When monoclinic Zr4Mo4SiGe3 (Pm) is calculated with r2SCAN+SOC (remark: doubtful: it includes the strain energy of another functional's geometry), the ZrMoSi–ZrMoGe mixing energy (Pnma endmembers as reference) is -0.901 meV per atom. We ran HSE06 on monoclinic Zr4Mo4Si3Ge (Pm) (remark: doubtful: it includes the strain energy of another functional's geometry) and found that its ZrMoSi–ZrMoGe mixing energy (Pnma endmembers as reference) is -0.401 meV per atom.